{"formula": "non-crystalline In-Zn oxide of metal composition In:Zn = 1:2", "case": "Zn atom (neighbours O at 1.84, 1.92 and 1.93 Å; nearest metal Zn at 2.79 Å; 2.15 Å from the defect) at an O vacancy (charge +2; the missing O was bonded to 2 In and 2 Zn; nearest metals Zn at 2.2 Å, In at 2.5 Å, Zn at 2.6 Å, In at 2.6 Å and Zn at 3.3 Å)", "xc": "LAK ΔSCF on r2SCAN geometries", "remark": "not checked against measurements; a learned potential made the glass; without the cell's charged background, about 0.2 eV higher per unit of positive charge", "core-electron binding energy shift ΔCEBE of Zn 2p from the Zn mean in the defect-free film [eV]": 0.86}
{"formula": "wurtzite AlN", "sg": "P63mc", "case": "Os on Al's site, charge +2, spin 1/2, about Cs symmetry, nucleus: Al with 4 N at 1.85 to 1.97 Å, 3.15 Å from the atom with the most spin, mean of 2 alike", "xc": "r2SCAN on HSE06 geometries", "quadrupole coupling constant CQ(²⁷Al) [MHz]": 9.18, "spin density integrated over the atom's Voronoi cell [electrons]": 0.009}
{"formula": "α-Al2O3", "sg": "R-3c", "case": "Cl on O's site next to Y on Al's site, charge +2, spin 1/2, about C1 symmetry", "xc": "r2SCAN on HSE06 geometries", "N↑ − N↓ summed over all Al atoms [electrons]": -0.02, "N↑ − N↓ summed over all Cl atoms [electrons]": 0.00, "N↑ − N↓ summed over all O atoms [electrons]": 1.01, "N↑ − N↓ summed over all Y atoms [electrons]": 0.01}
{"formula": "IrSi", "sg": "#62", "case": "Ag solute, Δμi ≤ 0 and vacancy E_f ≥ 0 as the only bounds on the rich limits, no limits from other compounds", "xc": "RPBE on r2SCAN geometries", "remark": "the same calculation in r2SCAN missed its lab check", "equilibrium activation energy Q for diffusion via Si vacancies in the Ir-rich limit, measured from its lowest-energy site [eV]": 3.07, "equilibrium activation energy for diffusion by the Si vacancy mechanism, relative to its most stable site (Si-rich limit) [eV]": 7.05}
{"formula": "one Sn adatom at the triangular-microfaceted B step of the Ti(0001) surface", "xc": "transition-state theory on PBEsol", "remark": "the same calculation in r2SCAN+rVV10 missed its lab check on barriers; the adatom is metastable, as it's lower once it enters or rearranges the surface", "single-path hop rate of a step-attached adatom along the step foot at 25 °C [s⁻¹]": 4.5e+10}
{"formula": "amorphous 2:1:3 indium-gallium-zinc oxide", "case": "O atom (bonded to 2 In and 3 Zn; to 1 In and 3 Zn without the defect; 3.71 Å from the defect) at an O vacancy holding one H (charge -1; as H on metal; the missing O was bonded to 1 Ga and 3 Zn; nearest metals Ga at 1.8 Å, Zn at 1.9 Å, Zn at 2.5 Å, Zn at 2.9 Å and Zn at 3.3 Å)", "xc": "LAK on r2SCAN geometries", "remark": "such values missed their lab check; a learned potential made the glass; it may ionize in a larger cell; metals trap two of the electrons, and in HSE06 such forms are almost never as stable as charge +1", "NQCC C_Q for ¹⁷O [MHz]": 1.29}
{"formula": "bixbyite Y₂O₃", "case": "F–Hf defect pair (F_O–Hf_Y), charge -2, spin 1, on the Y site with 6 O at a mean 2.28 Å, about C1 symmetry, nucleus: F with 4 Y at 2.28 to 2.43 Å and 3 O at 2.56 to 2.61 Å, part of the defect, 4.16 Å from the atom with the most spin", "xc": "PBEsol on HSE06 geometries", "remark": "in a test radical the isotropic part was over 25% off the all-electron value", "¹⁹F isotropic hfc constant [MHz]": 15.2, "¹⁹F axial hyperfine parameter (A∥ − a_iso)/2 [MHz]": 3.49}
{"formula": "amorphous 2:1:2 indium-gallium-zinc oxide", "case": "O atom (bonded to 1 In, 1 Ga and 1 Zn; 2.50 Å from the defect) at an O vacancy with one H 3.5 Å away (charge -1; as H on metal; the missing O was bonded to 1 In, 1 Ga and 1 Zn; the metals nearest to the vacant site are Zn at 1.7 Å, In at 1.9 Å, In at 2.4 Å, Zn at 3.3 Å and In at 3.4 Å)", "xc": "HSE06 on r2SCAN geometries", "remark": "such values missed their lab check; a learned potential made the glass; it may ionize in a larger cell; metals trap two of the electrons, and in HSE06 such forms are almost never as stable as charge +1", "NQCC C_Q for ¹⁷O [MHz]": 4.65}
{"formula": "W", "sg": "#223", "case": "Ag substitutional (Ag_W), lowest-energy inequivalent site", "xc": "r2SCAN meta-GGA", "q_Bader(Ag) [e]": -0.78, "local magnetic moment on Ag [μB]": 0, "relaxation volume [Å³]": -0.8, "d_min(Ag-W) [angstrom]": 2.84}
{"formula": "Si0.5Ge0.5(100), with OH on each dimer's Si and H on its Ge, on alternate sides of the row", "case": "C atom (in C2H5Zn; bonded to 3 H and C) of reacted ZnEt2 (split into C2H5Zn (on Ge and O) and C2H5 (on Si)), coverage 0.82 per nm²", "xc": "r2SCAN ΔSCF on r2SCAN+rVV10 geometries", "remark": "its lab check passed, but had no case like this; one random arrangement of the alloy; other products may be lower", "C 1s binding energy (referenced to the vacuum level of the adsorbate-free surface, calibrated to one measured line) [eV]": 289.58}
{"formula": "Ag atom inserted into amorphous AlN", "case": "total cell charge 0, mean over cells of the lowest-energy site", "xc": "r2SCAN meta-GGA", "remark": "this method missed its lab check; a learned potential made the glass; charge or spin leaves the guest in some cells", "distance from Ag to its nearest neighbor [angstrom]": 2.27}
{"formula": "gas-phase dissociation Al(CH2tBu)Cl2 → AlCl2 + CH2tBu", "xc": "CCSD(T)//ωB97X-D3(BJ)", "remark": "not checked against measurements", "bond strength (BDE, 0 K) [eV]": 3.46}